According to DFT (r2SCAN), a SrMg$_{2}$PtSi(100) slab (I4mm) (11.0 Å thick layer) has a γ$_{surf}$ of 1.12 J m⁻².

At the hybrid DFT (HSE06) level, the (100) surface of Nb5Sn (Cmmm) (6.9 Å film) (remark: doubtful: it includes the strain energy of another functional's geometry) shows a γ$_{surf}$ of 2.28 J m⁻².

At the PET-OMAD-S+D3(BJ) (machine-learned potential) level, a KScS$_{2}$(11-20) slab (R-3m) (5.7 Å thick layer) shows a γ$_{surf}$ of 1.02 J m⁻².

According to hybrid DFT (HSE06), a La$_{3}$Pt$_{4}$Ge$_{2}$(001) slab (C2/m) (16.5 Å thick layer) (remark: doubtful: it includes the strain energy of another functional's geometry) has a γ$_{surf}$ of 0.86 J m⁻².

According to DFT (PBEsol), a rubidium metavanadate(010) slab (Pbcm) (11.3 Å thick layer) has a γ$_{surf}$ of 0.22 J m⁻².

According to DFT (PBEsol), an Ag$_{3}$Cu(100) slab (P4/nmm) (4.3 Å thick layer) has a γ$_{surf}$ of 1.32 J m⁻².

According to WC, a Li$_{3}$In$_{2}$(10-11) slab (R-3m) (11.7 Å thick layer) (remark: doubtful: it includes the strain energy of another functional's geometry) has a γ$_{surf}$ of 0.76 J m⁻².

According to hybrid DFT (HSE06), a Ti$_{4}$N$_{5}$(100) slab (I4/m) (6.6 Å thick layer) (remark: doubtful: it includes the strain energy of another functional's geometry) has a γ$_{surf}$ of 1.56 J m⁻².

According to SevenNet-l3i5 (machine-learned potential), the (100) surface of Sr2TiO3F2 (P4/nmm) (7.5 Å film) has a γ$_{surf}$ of 0.46 J m⁻².

At the DFT (r2SCAN) level, the (010) surface of CaMg5Ag2 (Immm) (13.0 Å film) shows a γ$_{surf}$ of 0.79 J m⁻².

At the hybrid DFT (HSE06) level, a Pd$_{3}$Ni$_{2}$(110) slab (C2/c) (8.2 Å thick layer) (remark: doubtful: it includes the strain energy of another functional's geometry) shows a γ$_{surf}$ of 1.46 J m⁻².

According to DFT (PBEsol), a Mg$_{3}$Y$_{3}$Zn$_{2}$Al(10-10) slab (P-62m) (6.6 Å thick layer) has a γ$_{surf}$ of 1.31 J m⁻².

At the HISS level, a Ti$_{2}$TaGe$_{6}$(001) slab (C222) (13.5 Å thick layer) (remark: doubtful: it includes the strain energy of another functional's geometry) shows a γ$_{surf}$ of 1.91 J m⁻².

According to PET-OMat-S (machine-learned potential), a K$_{3}$NbSe$_{2}$Te$_{2}$(110) slab (Fmm2) (16.2 Å thick layer) has a γ$_{surf}$ of 0.15 J m⁻².

According to PET-OMat-S (machine-learned potential), an AuCu$_{5}$Sn$_{6}$(11-20) slab (P-31m) (10.8 Å thick layer) has a γ$_{surf}$ of 0.66 J m⁻².

According to SevenNet-0 (machine-learned potential), a MgPtCuIn(110) slab (F-43m) (11.2 Å thick layer) has a γ$_{surf}$ of 0.74 J m⁻².

According to DFT (LDA), a Ni$_{5}$Zn$_{2}$As(100) slab (I4/mmm) (9.0 Å thick layer) (remark: doubtful: it includes the strain energy of another functional's geometry) has a γ$_{surf}$ of 2.12 J m⁻².

At the hybrid DFT (HSE06) level, a Ca$_{4}$BiTe$_{2}$I(100) slab (I4/mmm) (15.8 Å thick layer) shows a γ$_{surf}$ of 0.30 J m⁻².

According to HSEsol, a La$_{2}$PdAs(001) slab (Cmcm) (8.7 Å thick layer) (remark: doubtful: it includes the strain energy of another functional's geometry) has a γ$_{surf}$ of 1.19 J m⁻².

According to PET-OMAD-S (machine-learned potential), the (11-20) surface of Ru2PtAg (R3m) (6.8 Å film) has a γ$_{surf}$ of 2.36 J m⁻².

At the hybrid DFT (HSE06) level, the (100) facet of AgNbSe3 (silver niobium selenide) (Cmcm, no. 63) (6.9 Å film) (remark: doubtful: it includes the strain energy of another functional's geometry) shows a γ$_{surf}$ of 0.60 J m⁻².

At the DFT (r2SCAN) level, a Mg$_{2}$Sc$_{2}$Pd(110) slab (I4/mmm) (6.9 Å thick layer) shows a γ$_{surf}$ of 1.08 J m⁻².

According to vdW-DF-cx, a PdCu$_{2}$(001) slab (I4/mmm) (8.9 Å thick layer) (remark: doubtful: it includes the strain energy of another functional's geometry) has a γ$_{surf}$ of 2.23 J m⁻².

At the HSEsol level, a Hf$_{4}$GeC$_{2}$P(11-20) slab (P-6m2) (8.3 Å thick layer) (remark: doubtful: it includes the strain energy of another functional's geometry) shows a γ$_{surf}$ of 2.52 J m⁻².

According to hybrid DFT (HSE06), a CaNbRh$_{2}$(110) slab (P4/mmm) (11.1 Å thick layer) (remark: doubtful: it includes the strain energy of another functional's geometry) has a γ$_{surf}$ of 1.38 J m⁻².

According to vdW-DF3-opt2, a MoPt$_{3}$Pd$_{3}$(0001) slab (P6$_{3}$/m) (9.0 Å thick layer) has a γ$_{surf}$ of 2.04 J m⁻².

According to DFT (PBEsol), a Rb$_{2}$TcBr$_{2}$I$_{4}$(001) slab (C2/m) (6.3 Å thick layer) (remark: doubtful: a label or description may not fit the structure that was computed) has a γ$_{surf}$ of 0.08 J m⁻².

At the MACE-MPA-0 (machine-learned potential) level, a HfZr$_{2}$Rh$_{2}$NiAl$_{3}$(010) slab (Amm2) (12.1 Å thick layer) shows a γ$_{surf}$ of 1.83 J m⁻².

According to DFT (PBEsol), a TiSn$_{2}$(010) slab (Fddd) (7.3 Å thick layer) has a γ$_{surf}$ of 1.09 J m⁻².

At the r²SCAN+rVV10 level, the (110) surface of Mg3ScNi4 (P4/mmm) (10.9 Å film) shows a γ$_{surf}$ of 1.56 J m⁻².

At the DFT (r2SCAN) level, an ordered Cs$_{0.2}$Rb$_{0.8}$I(100) slab (Immm) (7.8 Å thick layer) shows a γ$_{surf}$ of 0.19 J m⁻².

According to MEAM (force field), the (101) surface of MnFe2Ni3 (P4/nmm) (9.9 Å film) has a γ$_{surf}$ of 2.19 J m⁻².